DFT results

* near-interface nitrogen vacancy in a-Al₂O₃/a-Si₃N₄, within a-Si₃N₄, 1.2 Å beyond interface 2, first shell of 3 Si: HSE06 (remark: one site in one model; the defect moves or rebonds away from this site; this method missed its lab check) isotropic HFCC (29Si) of the atom with the largest spin population, charge state 0 -395.0 MHz
* bixbyite In2O3 (space group Ia-3), N on O's site, net spin 1 μB at charge +2 and 0 μB at charge +1: r2SCAN (remark: one charge is never the lowest (negative U)) mass-weighted displacement ΔQ between charge states +2 and +1 2.73 amu^½ Å, maximum ionic displacement between the +2 and +1 charge states 0.18 Å
* amorphous mixed oxide of indium, gallium and zinc in the atomic proportions 3:1:1, O atom (bonded to 3 In; 3.79 Å from the defect) at interstitial H (charge -1; as a hydroxyl; nearest metals In at 2.7 Å, In at 2.7 Å, In at 2.7 Å, In at 2.8 Å and Ga at 3.1 Å): r2SCAN (remark: such values missed their lab check; a learned potential made the glass; metals trap two of the electrons, and in HSE06 such forms are almost never as stable as charge +1; includes a lasting rearrangement of the glass) ¹⁷O quadrupole coupling C_Q (eQV_zz/h) 5.91 MHz, η_Q 0.34
* a-InGaZnO₄ (low density, 5.53 g/cc), O atom (bonded to 2 In and 1 Ga; 2.40 Å from the defect) at interstitial H (charge +1; as a hydroxyl; nearest metals In at 2.5 Å, In at 2.6 Å, Ga at 2.9 Å, In at 3.2 Å and In at 3.5 Å): r2SCAN (remark: not checked against measurements; a learned potential made the glass; without the cell's charged background, about 0.2 eV higher per unit of positive charge; with the core hole its sign may differ) initial-state O 1s core-level binding energy shift relative to the O average in the defect-free film -0.26 eV, change in the atom's initial-state O 1s binding energy on introducing the defect 0.07 eV
* a-InGaO (In:Ga = 1:5), Ga atom (bonded to 4 O; 3.83 Å from the defect) at an O vacancy holding two H (charge +2; as one H on metal and a hydroxyl; the missing O was bonded to 3 Ga; nearest metals Ga at 1.8 Å, Ga at 2.1 Å, Ga at 2.1 Å, Ga at 3.1 Å and Ga at 3.6 Å): r2SCAN (remark: such values missed their lab check; a learned potential made the glass) NQCC C_Q for Ga-71 -18.5 MHz, η_Q 0.48
* Ta diffusion in bulk Rh: r2SCAN (remark: this method missed its lab check) ΔE_sub of Ta relative to the most stable Ta state there 0.00 eV, energy difference between the substitutional Ta–vacancy pair on Rh sites and the most stable state of Ta there 1.70 eV
* CH₂NH* → CH₂N* + H* on Al/Cu-terminated θ-CuAl₂(101): rev-vdW-DF2 (remark: not checked against measurements) reaction energy for separately adsorbed reactants and products 0.06 eV
* beta-gallium oxide, complex formed by the gallium vacancy and a nitrogen dopant on an oxygen site (VGa–NO), with the Ga site 4-coordinated by O (⟨d⟩ = 1.84 Å) and the O site 3-coordinated by Ga (⟨d⟩ = 1.87 Å), net spin moment 1 μ_B at q = +1, 2 μ_B at q = 0, q = +1 metastable: HSE06 + one-dimensional multiphonon theory (remark: it has rearranged away from the named sites; the same atoms are lower as another defect; one charge is never the lowest (negative U); one vibration describes it poorly; the host also self-traps holes; such values missed their lab check badly, and real capture can be far faster) σ_p (direct multiphonon, 300 K, q = 0) 7.6e-18 cm², σ_p (direct multiphonon, 150 K, q = 0) 7.4e-18 cm², σ_p (direct multiphonon, 450 K, q = 0) 1e-17 cm², hole trapping coefficient at 300 K via direct multiphonon emission, trap charge state 0 prior to capture 4.6e-11 cm³/s, activation energy of the hole capture cross section near 300 K for charge state 0 0.01 eV
* Ga-O bond breaking by HCl(aq) in Ga₂O₃ modeled as a Ga(OH)F(H₂O)-OGa(OH)₂(H₂O) cluster, 3 more waters included explicitly, 1 mol dm⁻³ etchant with its components already associated, metal first takes up the new ligand: PBE0-D3(BJ)/SMD//B3LYP-D4 (remark: this method missed its lab check; the change with temperature is unreliable; the metal has fewer neighbors than in many solids, so may react far more easily than its film; the metal may hold too few waters; ωB97M-V's barriers on metals are below measured ones; forms with a further bridge, which can be much lower, were left out) base-10 logarithm of the per-bond Eyring rate in s⁻¹ at 80 °C and a pre-associated etchant concentration of 1 mol L⁻¹ 5.7
* wurtzite AlN (space group P63mc), Ga on Al's site next to Ge on Al's site, charge 0, spin 1/2, about Cs symmetry, nucleus: Ge with 4 N at 1.96 to 1.99 Å, part of the defect and with the most spin: r²SCAN on HSE06 geometries (remark: this charge is never the stable one) C_Q(⁷³Ge) 15.9 MHz, spin density integrated over the atom's Voronoi cell 0.272 electrons
* gas-phase conversion of MoI₄ to Mo(HCOO)I₃ via protonolysis by HCOOH with release of HI: transition-state theory with Eckart tunneling on ωB97M-V//ωB97X-D3(BJ) (remark: this method missed its lab check on rates) log₁₀ of the rate coefficient in cm³ molecule⁻¹ s⁻¹ at 100 °C in the high-pressure limit -18.6, log₁₀ of the rate coefficient in cm³ molecule⁻¹ s⁻¹ at 200 °C in the high-pressure limit -17.6, log₁₀ of the rate coefficient in cm³ molecule⁻¹ s⁻¹ at 300 °C in the high-pressure limit -16.9, log₁₀ of the rate coefficient in cm³ molecule⁻¹ s⁻¹ at 400 °C in the high-pressure limit -16.3
* Bi at the coincidence interface of Cu(111) with Ti(0001), one solute atom per 0.66 nm², matched at 4:3 surface cells, rotated by 30°, Ti strained by -0.6% and -0.6%: r2SCAN (remark: this method missed its lab check; an idealized interface, with no sites tried inside the Ti; the conductor would break within itself first) Δ(2γ_int) per solute atom in the Rice-Wang model, solute on the Ti fracture surface (negative = embrittling) -3.10 eV, change in work of separation per unit area (solute on the Ti fracture surface) -0.75 J m⁻²
* hydroxylated (101) face of α-cristobalite (SiO₂) bearing 4.9 Q³ silanols per nm², etch step (*NH)SiF3 + HCl(g) → *NH2 + SiClF3(g) (HCl breaking the last Si-N back bond), in-plane cell area of 1.63 nm²: r²SCAN+rVV10 (remark: the reference surface relaxed to a lower form; the saddle covers only a later part of the step) zero-point vibrational energy (ZPVE) correction to the barrier height from the adsorbed state 0.08 eV, zero-point energy correction to the TS energy with respect to the isolated reactants 0.14 eV
* Zn₄SeS₃ (space group No. 215), rhodium dopant on a zinc site (RhZn), ordered alloy: DD-RSH-CAM (remark: less sure for a partly filled d or f shell) donor level (0/+) above E_v 0.56 eV, donor ionization energy (0/+) 3.15 eV, acceptor ionization energy (−/0) 2.62 eV, acceptor level (−/0) below E_c 1.09 eV
* rutile (titanium dioxide), technetium dopant on a titanium site (TcTi), +2 charge state, S = 1/2, symmetry close to C2: PBEsol on HSE06 geometries sum of O atomic spin populations 0.21 electrons, sum of Tc atomic spin populations 0.69 electrons, sum of Ti atomic spin populations 0.10 electrons
* bare Ir(111), C atom (bonded to H, C and Co, and to Ir of the surface) of intact adsorbed dicobalt hexacarbonyl tert-butylacetylene, coverage 0.63 per nm²: r²SCAN ΔSCF on r²SCAN+rVV10 geometries (remark: not checked against measurements; partly dissociated, with a bond stretched by over 18%; at best metastable, as a reacted form is lower) core-level C 1s binding-energy shift (relative to C bonded to H, C and 2 Co in gaseous CCTBA, after adding the adsorbate-free surface's work function) -1.22 eV, initial-state part of the C 1s shift (relative to C bonded to H, C and 2 Co in gaseous CCTBA, after adding the adsorbate-free surface's work function) 1.17 eV, final-state (screening) part of the C 1s shift (relative to C bonded to H, C and 2 Co in gaseous CCTBA, after adding the adsorbate-free surface's work function) -2.39 eV